Simulation summary

In2NpBr6 in P21/c / r2SCAN+rVV10 / effective mass of electrons at an angle of 15° to the crystallographic c axis 16 m_e / electron effective mass along [010] 19 m_e / effective mass of conduction electrons along a direction inclined 15° to the reciprocal lattice vector a* 22 m_e
Tm2Te4O11 in C2/c / DFT-r2SCAN / electron effective mass along [010] 2.0 m_e / effective mass of electrons at an angle of 3° to the crystallographic c axis 2.0 m_e / effective mass of conduction electrons along a direction inclined 3° to the reciprocal lattice vector a* 3.8 m_e
Eu2SBr2 in R-3m / r2SCAN+rVV10 / electron eff. mass (ab plane) 0.43 m_e / electron effective mass along c 27 m_e
MgNb2Rh3Bi3 in Cc / DFT-r2SCAN / electron effective mass along [010] 0.62 m_e / electron effective mass along an axis tilted 6 degrees from [101] 0.64 m_e / electron effective mass along an axis tilted 6 degrees from [10−1] 1.2 m_e
Ba4AsH5 in C2/m / r2SCAN+rVV10 / m_e* at 8° from the ab-plane normal 0.83 m_e / electron effective mass along [010] 0.90 m_e / m_e* (8° from [100]) 1.6 m_e
Gd2CrSbO7 in Imma / r2SCAN+U / electron effective mass along [010] 0.58 m_e / electron effective mass along c 0.64 m_e / electron effective mass along a 0.97 m_e
Cu2CoO3 in Pmmn / r2SCAN+U / electron effective mass along a 1.6 m_e / electron effective mass along [010] 5.5 m_e / electron effective mass along c 48 m_e
Yb4OCl6 in P63mc / DFT-r2SCAN / electron eff. mass (ab plane) 0.37 m_e / electron effective mass along c 0.34 m_e
C9H14ClNO4S2 in P-1 / r2SCAN+rVV10 / electron effective mass along a 1.5 m_e / electron effective mass at 11° from the b axis 8.9 m_e
Sc2CrTeO8 in Cmmm / DFT-r2SCAN / electron effective mass along a 1.5 m_e / electron effective mass along [010] 6.7 m_e
KAc(SO4)2 in P-1 / DFT-r2SCAN / electron effective mass along an axis tilted 15 degrees from [11−1] 0.49 m_e / electron effective mass along an axis tilted 22 degrees from [1−10] 0.52 m_e / electron effective mass along an axis tilted 8 degrees from [101] 0.57 m_e
RbIO2Cl2 in Cmcm / r2SCAN+rVV10 / electron effective mass along a 1.0 m_e / electron effective mass along c 3.3 m_e / electron effective mass along [010] 19 m_e